Computed values

According to r2SCAN meta-GGA, La4Mg3Al (R-3m) has a reflectance (450 nm) of 59 %, a reflectance (550 nm) of 60 %, a reflectance (633 nm) of 60 % and a reflectance (650 nm) of 60 %.
At the r²SCAN shifted to the HSE06 gap+SOC level, Tl5At2F3 (C2/m) shows a refractive index at 589 nm (at 41° from c) of 3.13, a refractive index at 589 nm (along b) of 3.40 and a refractive index at 589 nm (at 45° from a) of 3.55.